{"formula": "Co5NiIn2", "sg": "I4/mmm", "xc": "RPA@PBEsol", "remark": "doubtful: it includes the strain energy of another functional's geometry", "mixing energy relative to Ni3In and Co3In in the Pm-3m structure [meV per atom]": 3.035}